DFT results

WTiCaO₆ in P3̄1c by r2SCAN -> cohesive energy with spin-orbit coupling 6.45 eV/atom
Hf₂N₂S in P6₃/mmc by r2SCAN -> cohesive energy with spin-orbit coupling 6.90 eV/atom
C₂₂H₂₆F₆N₆O₈PtS₂ in P1̄ by r2SCAN+rVV10 -> cohesive energy with spin-orbit coupling 4.66 eV/atom
Pt₃Na₂O₈ in C2/m by r2SCAN -> cohesive energy with spin-orbit coupling 4.02 eV/atom
C18H20N8O2Pt in P-1 by r2SCAN+rVV10 -> cohesive energy with spin-orbit coupling 4.91 eV/atom
C₄H₉Cl₂N₃Pt in C2/c by r2SCAN+rVV10 -> cohesive energy with spin-orbit coupling 4.24 eV/atom
YHf2F11 in Ibam by r2SCAN -> cohesive energy with spin-orbit coupling 6.03 eV/atom
TaCoB in Pnma by r2SCAN -> cohesive energy with spin-orbit coupling 6.69 eV/atom
HfLi₂Rb₂S₄ in C2/m by r2SCAN -> cohesive energy with spin-orbit coupling 4.14 eV/atom
Hf₂MgRb₂O₆ in R3̄ by r2SCAN -> cohesive energy with spin-orbit coupling 5.95 eV/atom
WZrK₂N₄ in I4̄ by r2SCAN -> cohesive energy with spin-orbit coupling 5.24 eV/atom
HfCoCuS₄ in Imma by r2SCAN -> cohesive energy with spin-orbit coupling 4.73 eV/atom